First-principles data

When the bond scission of adsorbed CH3O that gives CH3* and O* on molybdenum (110) is calculated with RPBE//rev-vdW-DF2 (remark: a stray imaginary mode, so a lower structure may lie near), the forward activation barrier from the adsorbed reactant is 1.17 eV. We ran RPBE//rev-vdW-DF2 on the bond scission of adsorbed RuO3 that gives RuO2* and O* on ruthenium (10-15) (remark: the barrier may be too low, as DFT didn't follow the whole path) and found that its forward activation barrier from the adsorbed reactant is 0.15 eV and its energy of the activated complex relative to the reactant in the gas phase is -4.67 eV. When the reaction Rh(acac)3* → Rh(CH3C(O)CHC(CH2)O)(acac)2* + H* on Rh(111) precovered with 3.8 CO per nm² (1.57 nm² cell, acac: acetylacetonate) is calculated with RPBE//rev-vdW-DF2 (remark: the barrier may be too high, as the path starts above the reactants' lowest state; the reactant is unbound in this method, so this means little), the forward activation barrier from the adsorbed reactant is 0.15 eV. We ran rev-vdW-DF2 on dissociation of adsorbed Ir(cyclo[CCHCHCHCH])(CH2CHCHCH2) into Ir(CH2CHCHCH2)* and cyclo[CCHCHCHCH]* on Ir(111) (remark: this method missed its lab check; the saddle has no imaginary mode on a rigid slab) and found that its forward activation barrier from the adsorbed reactant is 1.17 eV.